Calculated properties

Q: What does RPBE//rev-vdW-DF2 give for the reaction Mo(CH2CHCH2)Cp(CO)2* + O* → Mo(CH2CHCH)Cp(CO)2* + OH* on Mo(110) precovered with 9.1 O per nm² (1.75 nm² cell) (remark: the layer rearranges into a higher form than its reference, and a lower one may exist)?
A: The energy barrier measured from the isolated adsorbed reactants is 1.85 eV.